| compound | space group | functional | ΔE_f [eV atom⁻¹] |
|---|---|---|---|
| Cs2PdCl4 | P4/mmm, tetragonal | r2SCAN+rVV10 | -1.7 |